With HSE06, we obtain for the Al–N complex (AlSn–NO) in rutile O2Sn a binding energy (positive if they attract) (Fermi level at the conduction band's bottom) of -0.29 eV.